DFT results

Crystal  Space group  Theory  Result
Y2Pd4In3  Cmce  r2SCAN  average Bader charge of Y 1.73 e; average Bader charge of Pd -1.00 e; average Bader charge of In 0.18 e
MgW$_4$Ir$_5$  P4/mmm  r2SCAN  average Bader charge of Mg 1.59 e; average Bader charge of W 0.96 e; average Bader charge of Ir -1.08 e
AgGa$_4$Al  C2/c  r2SCAN  average Bader charge of Ag -0.30 e; average Bader charge of Ga -0.14 e; average Bader charge of Al 0.86 e
Y$_2$Pt$_4$Ga$_3$Sn  P$\bar{4}$m2  r2SCAN  average Bader charge of Y 1.85 e; average Bader charge of Pt -1.34 e; average Bader charge of Ga 0.40 e; average Bader charge of Sn 0.48 e
Bi$_2$CuS$_3$  P$\bar{1}$  r²SCAN+rVV10  average Bader charge of Bi 1.12 e; average Bader charge of Cu 0.46 e; average Bader charge of S -0.90 e
LaPd$_2$Al$_2$  I4/mmm  r2SCAN  average Bader charge of La 1.57 e; average Bader charge of Pd -1.80 e; average Bader charge of Al 1.02 e
Heusler Ru$_2$FeSn  -  r2SCAN  average Bader charge of Ru -0.62 e; average Bader charge of Fe 0.65 e; average Bader charge of Sn 0.60 e
RuRhGaGe  F$\bar{4}$3m  r2SCAN  average Bader charge of Ru -0.46 e; average Bader charge of Rh -0.57 e; average Bader charge of Ga 0.63 e; average Bader charge of Ge 0.40 e
Ba$_3$MnRu$_2$O$_9$  P$\bar{3}$m1  r²SCAN+U  average Bader charge of Ba 1.60 e; average Bader charge of Mn 1.62 e; average Bader charge of Ru 2.06 e; average Bader charge of O -1.17 e
Rb3Co2PaO6  C2/m  r²SCAN+U  average Bader charge of Rb 0.82 e; average Bader charge of Co 1.35 e; average Bader charge of Pa 2.85 e; average Bader charge of O -1.33 e
C$_{18}$H$_{46}$Cl$_2$N$_2$O$_2$Si$_2$  P$\bar{1}$  r²SCAN+rVV10  average Bader charge of N -1.13 e; average Bader charge of H 0.06 e; average Bader charge of Si 3.01 e; average Bader charge of C -0.13 e; average Bader charge of O -1.41 e; average Bader charge of Cl -0.78 e
TaMo$_5$  C2/m  r2SCAN  average Bader charge of Ta 0.60 e; average Bader charge of Mo -0.12 e